amorphous InGaZnO4 of low density (5.53 g/cm³), Ga atom (bonded to 4 O; 3.56 Å from the defect) at interstitial H (charge -1; as H on metal; nearest metals Zn at 1.6 Å, Zn at 1.7 Å, Zn at 2.9 Å, Zn at 3.1 Å and In at 3.3 Å) by HSE06 on r²SCAN geometries (remark: such values missed their lab check; a learned potential made the glass; usually not the lowest form at this charge) -> ⁷¹Ga quadrupolar coupling constant C_Q 19.7 MHz